We ran r²SCAN on the tetragonal LaInO (100) surface (P4/nmm) (a half layer of LaInO termination above LaInO) and found that its outer atoms move out from slab middle (La) is -0.20 Å, its outer atoms move out from slab middle (In) is -0.81 Å and its outer atoms move out from slab middle (O) is -0.03 Å. When the monoclinic CsC2O2 (001) surface (C2/m) (Cs termination above 2 O) is calculated with r²SCAN, the outer atoms move out from slab middle (Cs) is -0.09 Å. When the monoclinic Ba2GaBiP (10-1) surface (P21/m) (Bi termination above Ba) is calculated with r2SCAN+rVV10, the outer atoms move out from slab middle (Bi) is -0.07 Å. We ran r²SCAN on the (110) surface of Sr3Ta2O8 (C2/c) (ending in SrO2 over O) and found that its outer atoms move out from slab middle (O) is -0.11 Å and its outer atoms move out from slab middle (Sr) is -0.20 Å. We ran r²SCAN on the (001) surface of CaZn2Ge2 (I4/mmm) (ending in half a plane of Ca over Ge) and found that its outer atoms move out from slab middle (Ca) is -0.35 Å. We ran r²SCAN on the melilite-type Ca2ZnSi2O7 (100) surface (O termination above Ca) and found that its outer atoms move out from slab middle (O) is -0.26 Å. We ran r²SCAN on the cubic W (100) surface (Pm-3n) (a half layer of W termination above 3 W) and found that its outer atoms move out from slab middle (W) is -0.20 Å. We ran r²SCAN on the (11-1) surface of Sr3CuRhO6 (C2/c) (ending in Sr over Sr and 2 O) and found that its outer atoms move out from slab middle (Sr) is -0.24 Å. When the orthorhombic Ti3Rh5 (010) surface (Pbam) (a half layer of TiRh termination above Rh) is calculated with r²SCAN, the outer atoms move out from slab middle (Ti) is -0.38 Å and the outer atoms move out from slab middle (Rh) is -0.16 Å. We ran r²SCAN on the (010) surface of CaAu4Si2 (Cmmm) (ending in 2 Au over Si) and found that its outer atoms move out from slab middle (Au) is -0.18 Å. We ran r²SCAN on the rhombohedral ScIn(BO3)2 (01-12) surface (R-3) (a half layer of O termination above a half layer of B2O2, a half layer of O and ScIn) and found that its outer atoms move out from slab middle (O) is -1.88 Å. When the (100) surface of ZrCu2Zn (Fm-3m) (ending in half a plane of Cu over ZrZn) is calculated with r²SCAN, the outer atoms move out from slab middle (Cu) is -0.16 Å.